rhombohedral perovskite LaAlO3, oxygen vacancy, total spin moment of 0 μB in the +2 charge state and 1 μB in the +1 charge state / DD-r2SCAN / ε(2+/+) − E_v 3.99 eV / E_c − ε(2+/+) 2.25 eV
heavily doped AlAs (F-43m) with 3.12% substitution of As by Ge ([Ge] = 6.8×10²⁰ cm⁻³), neutral dopants on a regular lattice, r2SCAN cell of the dopant-free crystal / DFT (r2SCAN) (remark: the same calculation in HSE06 missed its lab check) / relative change in the optical effective mass due to spin-orbit coupling for the undoped host at the same hole density in the rigid-band approximation 25 %
In2O3 (Ia-3) with Ce on 6.25% of the In sites (1.9×10²¹ cm⁻³), periodic array of neutral dopants, site beside 6 O, at the undoped r2SCAN lattice, site symmetry 2, no spin-orbit coupling / TASK on r2SCAN geometries (remark: not checked against measurements; another form is close in energy, and other methods may prefer it; dopant states pin the Fermi level, so the carrier count is an estimate) / mean energy of the third-lowest majority-spin Ce f level in the conduction band (above the valence band edge) 4.79 eV / bottom of the third-lowest majority-spin Ce f level in the conduction band (above the valence band edge) 4.62 eV / top of the third-lowest majority-spin Ce f level in the conduction band (above the valence band edge) 5.11 eV / filling of the third-lowest majority-spin Ce f level in the conduction band 0.0 % / share on Ce of the third-lowest majority-spin Ce f level in the conduction band 93 %
monoclinic HfO2, pair made of a tin-on-hafnium substitution and a tin-on-hafnium substitution, charge +1, spin 1/2, about C1 symmetry, nucleus: Sn with 6 O at 2.03 to 2.20 Å, part of the defect, 3.88 Å from the atom with the most spin / hybrid DFT (HSE06) (remark: the isotropic part lacks core polarization) / isotropic component of the tin-119 hyperfine tensor 16.6 MHz / anisotropic ¹¹⁹Sn hyperfine coupling constant b (A∥ = a + 2b) 0.44 MHz
bilayer of α-In2Se3-type Al2Se3 (fourfold side down) sliding from AbBcA BcCaB to AbBcA CaAbC stacking, stacking listed bottom to top, anions in uppercase / rev-vdW-DF2 (remark: not checked against measurements) / lattice constant a (taken from the isolated layer and kept fixed) 3.765 angstrom
a-InGaZnO (In:Ga:Zn = 2:3:1), In atom (bonded to 5 O; 3.42 Å from the defect) at an O vacancy holding two H (charge +2; as one H on metal and a hydroxyl; the missing O was bonded to 1 In and 2 Ga; nearest metals Ga at 1.9 Å, In at 2.1 Å, Ga at 2.5 Å, In at 3.1 Å and Ga at 3.5 Å) / DFT (r2SCAN) (remark: such values missed their lab check, which had only other elements; a learned potential made the glass) / ¹¹⁵In quadrupolar coupling constant C_Q 176 MHz / asymmetry parameter η of the electric field gradient tensor 0.65
OH/H-terminated Si0.5Ge0.5(100), OH on dimer Si and H on dimer Ge, on alternate sides of the row, recoil ejection of Si(OH) from the surface, kick along the outward surface normal applied to Si(OH) as a unit, 2 Si-Si and 1 Si-Ge surface bonds, Si 2.18 Å beneath the topmost atom, 1.22 nm² supercell, T = 0 K / DFT (r2SCAN) / mean length of the Si-Si bonds anchoring it to the surface, before the kick 2.35 angstrom / length of the Si-Ge bond anchoring it to the surface prior to recoil 2.47 angstrom / Si-O bond length within the group before the kick 1.66 angstrom / O-H bond length within the group before the kick 0.96 angstrom / net charge of the group from Bader analysis before the impulse 0.11 e
vacuum-separated Hf0.5Zr0.5O2 (101) slab containing 6 cation planes and constructed from the tetragonal structure (space group P42/nmc), indexed on a 3.6 × 3.6 × 5.2 Å cell, Hf and Zr in alternate planes, bare, doped with 1 La for Hf and 1 F for O per 45 Å² cell, dopants in the outermost cation layer / LDA on r2SCAN+rVV10 geometries (remark: not checked against measurements; the doped film is only metastable) / La solution energy with hexagonal La2O3 and HF as sources and monoclinic HfO2 and H2O as sinks -3.102 eV per La / change in vacuum-level offset upon doping (face nearer the dopants minus far face) -0.45 eV
bare α-Al2O3(0001), reaction SiH(NMe2)3 → SiH(NMe2)2* + NMe2* (dissociative adsorption), 1.37 nm² cell / HSE06-D3(BJ)//r2SCAN+rVV10 / computed band gap of the thin slab before the reaction step (surface states included) 6.16 eV / energy of the slab's highest occupied state with respect to vacuum prior to reaction -7.44 eV / E_LUMO − E_vac of the slab before reaction -1.28 eV / computed band gap of the thin slab at the transition state (surface states included) 5.36 eV
α-cristobalite SiO2(101) with 4.9 single silanols per nm², band of the O-H stretch of weakly hydrogen-bonded OH bonded to Si (the higher in wavenumber of 2 such; 3 modes per cell) at the reacting site before the step O-H* + Hf(OiPr)4 → O-Hf(OiPr)3* + iPrOH, 1.6 nm² cell / r2SCAN+rVV10 (remark: such values missed their lab check in r2SCAN+rVV10) / intensity-weighted mean harmonic frequency 3773 cm^-1 / harmonic vibrational frequency upon H-to-D isotopic substitution 2747 cm^-1
the reactant complex of the gas-phase abstraction Ga(CH3)3 + NH2 → Ga(CH2)(CH3)2 + NH3, doublet / ωB97X-D3(BJ) / relative entropy at 298 K and 1 bar (vs. separated reactants) -120.9 J/(mol K) / Ga–N distance for the extra bond between the two reactants 1.84 angstrom / MBO(Ga–N) for the additional bond between reactants 1 and 2 1.12 / Hirshfeld group charge Q of the atoms originating from the first reactant 0.20 e / fragment spin population of reactant 1 0.93
Si4O5N2/Si(001), Si atom (bonded to 1 F at 1.62 Å and 3 Si at 2.34 to 2.46 Å; bonded to the added F; 1.2 Å into the Si from the interface) at an O vacancy with added 2 F (charge 0; 1.5 Å into the amorphous Si4O5N2 from the interface) in a stack / r2SCAN ΔSCF on HSE06 geometries (remark: atoms' shifts narrowly missed their lab check; one small model of the interface; the frozen core made Si's shifts 12% too large in test molecules) / defect-induced shift in the Si 2p binding energy of the same atom 0.15 eV
w-Al0.75Sc0.25N with 6.25% Si and 2.08% compensating vacancies on the cation sublattice, (0001) film, in-plane biaxial strain -1%, a single quasi-random Al32Sc12Si3N48 configuration, best (lowest) unconstrained path found for reversing P in 48 f.u. / HSE06 on r2SCAN+rVV10 geometries (remark: not checked against measurements) / polarization switching barrier 68.0 meV per formula unit
gaseous Ru(allyl)Cl(CO)3, name: (allyl)tricarbonylchlororuthenium / G0W0@ωB97X-D3(BJ)//ωB97X-D3(BJ) (remark: not checked against measurements) / negative of the energy of occupied level 7 relative to vacuum, counted from the highest, degenerate levels grouped 12.0 eV / negative of the energy of occupied level 8 relative to vacuum, counted from the highest, degenerate levels grouped 14.0 eV / negative of the energy of occupied level 9 relative to vacuum, counted from the highest, degenerate levels grouped 15.3 eV / negative of the energy of occupied level 10 relative to vacuum, counted from the highest, degenerate levels grouped 16.2 eV / negative of the energy of occupied level 11 relative to vacuum, counted from the highest, degenerate levels grouped 16.3 eV / negative of the energy of occupied level 12 relative to vacuum, counted from the highest, degenerate levels grouped 16.6 eV
gaseous Mn(allyl)2, name: bis(allyl)manganese / G0W0@ωB97X-D3(BJ)//ωB97X-D3(BJ) (remark: not checked against measurements; a ground state's spin is unsure) / negative of the energy of occupied level 1 relative to vacuum, counted from the highest, degenerate levels grouped 6.2 eV / negative of the energy of occupied level 2 relative to vacuum, counted from the highest, degenerate levels grouped 7.8 eV / negative of the energy of occupied level 3 relative to vacuum, counted from the highest, degenerate levels grouped 8.1 eV / negative of the energy of occupied level 4 relative to vacuum, counted from the highest, degenerate levels grouped 8.3 eV / negative of the energy of occupied level 5 relative to vacuum, counted from the highest, degenerate levels grouped 8.4 eV / negative of the energy of occupied level 6 relative to vacuum, counted from the highest, degenerate levels grouped 9.1 eV
a-InGaZnO (In:Ga:Zn = 1:3:6), O atom (bonded to 2 Ga and 1 Zn; 3.45 Å from the defect) at an O vacancy (charge +2; the missing O was bonded to 1 In and 3 Zn; nearest metals Zn at 2.2 Å, Zn at 2.2 Å, Zn at 2.3 Å, In at 2.4 Å and Zn at 3.0 Å) / DFT (r2SCAN) (remark: not checked against measurements; a learned potential made the glass; includes a lasting rearrangement of the glass; without the cell's charged background, about 0.2 eV higher per unit of positive charge; with the core hole its sign may differ) / O 1s XPS binding energy shift (initial-state approximation) referenced to the mean of all O sites in the defect-free film 0.42 eV / initial-state O 1s core-level binding energy shift relative to the same atom in the defect-free structure 0.19 eV
4H-SiC, pair made of a magnesium-on-silicon substitution and a fluorine interstitial defect, 4H polytype, charge +1, spin 1, on the quasi-cubic site of Si, about Cs symmetry, nucleus: Mg with 1 F at 1.78 Å, 4 C at 2.03 to 2.23 Å and 3 Si at 2.55 to 2.58 Å, part of the defect, 2.12 Å from the atom with the most spin / PBEsol on HSE06 geometries / ²⁵Mg quadrupolar coupling constant C_Q 3.63 MHz / local spin population from Voronoi analysis 0.080 electrons
freestanding Hf0.5Zr0.5O2 membrane with (011) faces and 8 cation layers, derived from the polar oIII polymorph (Pca2_1), bare slab strained biaxially to -1.5%, with c as the polar axis and Hf planes alternating with Zr planes / HSE06 on r2SCAN+rVV10 geometries (remark: not checked against measurements; it may have no barrier to the lower form; only metastable; the k-mesh can miss a band edge) / electron affinity from the bulk CBM at the positive polar surface 0.18 eV / bulk-based EA of the negatively polarized surface 2.36 eV
an adlayer of atomic Al on Rh(100), 1.16 nm² cell / RPBE//rev-vdW-DF2 (remark: not checked against measurements) / E_f per adsorbate at 12.0 nm⁻² (average, referenced to bulk Al) -1.28 eV / E_f per adsorbate at 13.8 nm⁻² (average, referenced to bulk Al) -1.18 eV
amorphous Ga-Zn-O with Ga:Zn = 2:1, O atom (bonded to 2 Ga and 1 Zn; 3.20 Å from the defect) at interstitial H (charge +1; as a hydroxyl; nearest metals Ga at 2.3 Å, Ga at 2.4 Å, Ga at 2.6 Å, Zn at 2.6 Å and Zn at 3.0 Å) / LAK on r2SCAN geometries (remark: such values missed their lab check; a learned potential made the glass) / oxygen-17 quadrupolar coupling C_Q 4.84 MHz
GaAs (#216), H_i at the As core of the vacancy-type Frank partial, b = 1/3⟨111⟩, ξ = ⟨110⟩, SF plane (111), best core geometry from the search, supercell length 16.0 Å per defect along the line / HSE06 on r2SCAN geometries (remark: not checked against measurements) / equilibrium charge state q at the dislocation core for E_F = E_VBM + E_g/2 1 e / lowest-formation-energy charge state in the bulk crystal, E_F at midgap 1 e / ε(+1/-1) − E_VBM in the bulk 0.92 eV
hexagonal La2O3 (P-3m1), Al on La's site next to Sr on La's site, charge 0, spin 1/2, about C1 symmetry, nucleus: O with 5 La at 2.63 to 2.79 Å and 3 O at 2.74 to 2.98 Å, with the most spin / PBEsol on HSE06 geometries (remark: a lower, rearranged state exists) / ¹⁷O isotropic hyperfine coupling constant -25.5 MHz / ¹⁷O dipolar hyperfine coupling T (A∥ = a_iso + 2T) -83.5 MHz / ¹⁷O quadrupolar coupling constant C_Q -9.53 MHz / local spin population from Voronoi analysis 0.584 electrons
inward diffusive transport of nitrogen at the stepped (10-15)-oriented Ru surface, 1.0 N/nm², most stable surface site → most stable subsurface site within the top 2.15 Å / BEEF-vdW + harmonic transition-state theory on rescaled rev-vdW-DF2 geometries and vibrations (remark: the same calculation in rev-vdW-DF2 missed its lab check) / rate constant at 200 °C expressed as log₁₀(k/s⁻¹) -4.2 / rate constant at 300 °C expressed as log₁₀(k/s⁻¹) -1.2 / rate constant at 400 °C expressed as log₁₀(k/s⁻¹) 0.9
wurtzite GaN (#186), pair made of an indium-on-gallium substitution and a manganese-on-gallium substitution, charge +1, spin 3/2, about C1 symmetry, nucleus: Ga with 4 N at 1.93 to 2.01 Å, 3.18 Å from the atom with the most spin / PBEsol on HSE06 geometries / ⁶⁹Ga quadrupole coupling constant 17.1 MHz / local spin population from Voronoi analysis 0.008 electrons